Calculated properties

Crystal; Case; Theory; Remark; Rh 3d5/2 core-level binding energy relative to E_F (calibrated against one experimental peak) [eV]; Binding energy offset of the rhodium 3d5/2 photoemission peak from the substrate's own peak [eV]
pristine rhodium (111) substrate; "surface Rh atom (bonded to 9 Rh, and to Ru of the adsorbate; level with the adsorbate-free surface's top heavy atom) beside intact adsorbed RuO4, adsorbed at a surface density of 1.01 × 10¹⁴ per cm²"; PBEsol ΔSCF on r2SCAN+rVV10 geometries; "its lab check passed, but had no case like this; partly dissociated, with a bond stretched by over 18%; at best metastable, as a reacted form is lower"; 307.07; -0.15